First-principles data

r²SCAN gives La₅Pb₃S (space group P6₃/mcm, hexagonal) a length of lattice vector a of 9.667 Å and a unit-cell parameter c of 7.153 Å. r²SCAN predicts that C substituting for Ge (next to 2 Si and 2 Sn) in Sn3Ge2Si7 (space group Pm) (1 in 4) has a length of lattice vector a of 6.977 Å, a b-axis length of 4.009 Å, a unit-cell parameter c of 9.732 Å, an average distance from the dopant site to its 4 nearest neighbors of 2.140 Å and an atomic volume change ΔΩ/Ω0 of -4.613 %. r²SCAN gives the Pb_Ag defect (next to 6 Al and 3 Y) in YAgAl (space group P31m, trigonal) (1 in 9) a length of lattice vector a of 7.355 Å, a unit-cell parameter c of 4.172 Å, an average distance from the dopant site to its 9 nearest neighbors of 2.966 Å and an atomic volume change ΔΩ/Ω0 of 2.117 %. r²SCAN gives the Sn_Ga defect (6-fold site) in Y₃Cu₂Ga₉ (space group C2/m, monoclinic) (1 in 18) a length of lattice vector a of 12.88 Å, a b-axis length of 10.11 Å, a unit-cell parameter c of 4.149 Å, an average distance from the dopant site to its 6 nearest neighbors of 2.786 Å and an atomic volume change ΔΩ/Ω0 of 2.595 %. r²SCAN predicts that the Al_Mg defect (13-fold site) in Mg₆CoSn₂ (space group P6̄2m, hexagonal) (1 in 18) has a length of lattice vector a of 7.991 Å, a unit-cell parameter c of 3.330 Å, an average distance from the dopant site to its 13 nearest neighbors of 3.149 Å and an atomic volume change ΔΩ/Ω0 of -0.691 %. HSE predicts that Sr5CaO6 (space group C2/m) has a length of lattice vector a of 6.257 Å, a b-axis length of 10.84 Å, a unit-cell parameter c of 6.253 Å, a volumetric mass density of 4.769 g cm⁻³, an average nearest-neighbor distance of 2.514 Å and a conventional unit-cell parameter β of 109.5 °. r²SCAN gives Ta substituting for Ti (site 3 of 5) in Ti5Pd2NiSi8 (space group Pm) (10% Ta) a length of lattice vector a of 6.354 Å, a b-axis length of 3.702 Å, a unit-cell parameter c of 9.811 Å, an average distance from the dopant site to its 7 nearest neighbors of 2.618 Å and an atomic volume change ΔΩ/Ω0 of 0.304 %. r²SCAN gives ScSbTe₃ (space group Pnma, orthorhombic) a length of lattice vector a of 10.61 Å, a b-axis length of 4.225 Å and a unit-cell parameter c of 15.03 Å. r²SCAN predicts that the Cd_Al defect in CaAlTaO₅ (space group C2/c, monoclinic) (1 in 4) has a length of lattice vector a of 6.809 Å, a b-axis length of 9.100 Å, a unit-cell parameter c of 7.514 Å, an average distance from the dopant site to its 4 nearest neighbors of 2.105 Å and an atomic volume change ΔΩ/Ω0 of 3.859 %. r²SCAN gives Na₂PbMnCl₆ (space group R3, rhombohedral) a length of lattice vector a of 6.916 Å and a unit-cell parameter c of 18.65 Å. GGA-PBEsol predicts that the Pb_Bi defect in U₃Bi₄ (space group I4̄3d, cubic) (6.25% Pb) has a length of lattice vector a of 9.216 Å, an average distance from the dopant site to its 9 nearest neighbors of 3.287 Å and an atomic volume change ΔΩ/Ω0 of 0.001 %. r²SCAN predicts that the I_S defect (site 1 of 3) in wurtz-stannite Cu₂CdSiS₄ (1 in 16) has a length of lattice vector a of 7.805 Å, a b-axis length of 6.523 Å, a unit-cell parameter c of 6.254 Å, an average distance from the dopant site to its 4 nearest neighbors of 2.847 Å and an atomic volume change ΔΩ/Ω0 of 4.127 %.